Simulation summary

Calculations on an O atom (neighbours Zn at 1.84 Å (which has 3 O), Ga at 1.86 Å (4 O), Zn at 1.90 Å (4 O); 3.05 Å from the defect) at an O vacancy (charge +2; the missing O was bonded to 2 Ga and 1 Zn; nearest metals Zn at 2.8 Å, Ga at 3.0 Å, Ga at 3.1 Å, Ga at 3.1 Å and Zn at 3.1 Å) in low-density amorphous InGaZnO4 (5.24 g/cm³) (broadening of 1 eV, energy axis shifted so the ZnO peak matches experiment) with LAK with a full core hole on r2SCAN geometries (remark: such values missed their lab check; a learned potential made the glass; includes a lasting rearrangement of the glass) yield an E_onset (O K-edge, σ = 0.25 Mb) of 531.93 eV, a centre of gravity of the oxygen K-edge X-ray absorption spectrum over 528–548 eV of 538.52 eV, an O K-edge NEXAFS peak position (1st of 3) of 535.0 eV, an energy of the 2nd of 3 maxima in the oxygen K-edge X-ray absorption spectrum of 537.0 eV and an O K-edge XAS peak energy E_peak (3rd of 3) of 543.7 eV.